r2SCAN gives a (100)-oriented Sr₂CuFeO₃S surface (P4/nmm) (top layer Sr₂CuFeO₃S, then Sr₂CuFeO₃S, from the bulk band edges) an E_vac − E_CBM of 2.47 eV.
RPA+ on r²SCAN's orbitals predicts that Mg migration by the interstitial mechanism in SiGe (ordered zinc-blende, charge +2) has an energy barrier for migration in three dimensions of 0.92 eV.